Computed values

Compound & Symmetry & Case & expt. & Functional & Remark & Result \\
\hline
ZrPbSi2Ge4 & No. 6 & - & - & SevenNet-l3i5 (machine-learned potential) & doubtful: it relaxed to a cell whose proportions differ from the given one's by over 8%; without LO-TO splitting & top zone-centre optical mode 341 cm^-1 \\
Ag4In2SnSb & No. 25 & at a pressure of 4.5 GPa & - & DFT (PBE) & - & electronic DOS in a window of about ±0.2 eV centered on the Fermi energy 0.385 states/eV per atom \\
Sr3MnO5 & No. 140 & - & - & PBE+U & - & atomic volume 15.3 Å³ per atom \\
6H-SiC & P63mc & started as P63mc & SiC (3C, F-43m): smallest direct gap 6.0 eV (298 K) & r2SCAN+D4 & - & theoretical smallest direct gap 3.555 eV \\
Mg2Zn3CdO6 & No. 8 & under uniaxial strain of +1.5% in the [010] direction & - & DFT (PBEsol) & - & length of lattice vector a 11.99 Å; cell length b 3.351 Å; length of lattice vector c 7.766 Å; calculated density 4.988 g/cm³; avg. NN distance r_NN 1.989 Å; shortest bond length from Cd to its first coordination sphere 2.161 Å \\
MgVAsO6 & No. 8 & at a pressure of 1.5 GPa & - & GLLB-SC & doubtful & electron effective mass 3.22 m_0 \\
Cd3SSeTe & No. 156 & - & - & PET-OMat-S+D3(BJ) (machine-learned potential) & - & formation energy -0.50 eV/atom \\
alpha-germanium monotelluride & - & biaxially strained by -2% in the (0001) plane & unstrained GeTe (rhombohedral, R3m): highest zone-centre phonon 122 cm⁻¹ (A1 mode, Raman) & DFT (PBE) & without LO-TO splitting & top zone-centre optical mode 156 cm^-1 \\
Cu3SbSe4 & I-42m & +4.5% shear strain between [110] and [001] & - & DFT (PBEsol) & - & electronic DOS in a window of about ±0.2 eV centered on the Fermi energy 0.316 states/eV per atom \\
GeSiO4 & No. 65 & biaxially strained by -1% in the (001) plane & - & PET-OMat-S (machine-learned potential) & - & atomic volume 8.7 Å³ per atom \\
B2 NiAl & Pm-3m & - & - & DFT (PBEsol) & - & electronic DOS in a window of about ±0.2 eV centered on the Fermi energy 0.411 states/eV per atom; average v_F 7.209 10⁵ m/s; free-carrier plasma energy averaged over all directions 7.247 eV; direction-averaged ρλ 7.215 10⁻¹⁶ Ω m²; in-plane Drude plasma frequency 7.241 eV; unscreened plasma frequency along c 7.218 eV \\
InScPI & No. 99 & at a pressure of 3 GPa & - & rev-vdW-DF2 & - & electronic DOS in a window of about ±0.2 eV centered on the Fermi energy 0.333 states/eV per atom; average v_F 3.933 10⁵ m/s \\
Sc3In2N5 & R-3m & - & - & DFT (PBE) & - & length of lattice vector a 3.264 Å; length of lattice vector c 39.33 Å; calculated density 5.966 g/cm³; avg. NN distance r_NN 2.276 Å \\
MgZnGe2O6 & No. 146 & constrained to the MgZnSn2O6 lattice & - & DFT (r2SCAN) & - & c13 -28.44 GPa; c33 16.07 GPa; c44 28.65 GPa; VRH Poisson's ratio 0.041; polycrystalline P-wave velocity 3.993 km s⁻¹; polycrystalline shear wave velocity 2.763 km s⁻¹ \\
KRbMn2O3 & No. 166 & - & - & DFT (PBEsol) & not the ground state & calculated density 2.867 g/cm³; avg. NN distance r_NN 2.186 Å; length of lattice vector a 6.048 Å; length of lattice vector c 15.49 Å; Mn-site bond length averaged over the 3 nearest neighbours 1.832 Å \\
TaVO5 & No. 10 & - & - & DFT (PBEsol) & doubtful & harmonic average of the effective mass of holes over crystal directions 1.649 m_0 \\
NiPd & P4mm & - & - & DFT-LDA & - & electronic DOS in a window of about ±0.4 eV centered on the Fermi energy 1.547 states/eV per atom; electron spin polarization in an energy window around E_F -48.70 %; maximum local spin moment 0.757 μB \\
spinel cadmium aluminum oxide & - & - & - & CHGNet 0.3.0 (machine-learned potential) & - & polycrystalline P-wave velocity 6.941 km s⁻¹; polycrystalline shear wave velocity 3.279 km s⁻¹; Debye temperature from elastic constants 496.2 K \\
Ru5Pt3 & P-6m2 & +0.8% biaxial strain in the (0001) plane & - & MACE-MPA-0 (machine-learned potential) & - & strain energy 3.518 meV/atom; mean in-plane normal stress in the tension-positive convention 4.734 GPa \\
beta-trisilicon tetranitride & - & starting from the P63 structure & - & DFT (PBEsol) & doubtful: it includes the strain energy of another functional's geometry & E − E(P63/m) -0.02 meV/atom \\
Hf2Ta3C5 & No. 12 & under uniaxial strain of -1% in the [010] direction & - & DFT (PBE) & doubtful & strain energy 2.650 meV/atom \\
SrCaSn2O6 & P4/mmm & - & - & DFT (PBEsol) & without LO-TO splitting & top zone-centre optical mode 786 cm^-1 \\
ZrTa3Nb4N8 & No. 156 & - & - & DFT (PBE) & - & electronic DOS in a window of about ±0.4 eV centered on the Fermi energy 0.238 states/eV per atom \\
LiDy2Co2 & P4/mbm & - & - & DFT (PBE) & - & length of lattice vector a 7.063 Å; length of lattice vector c 3.837 Å \\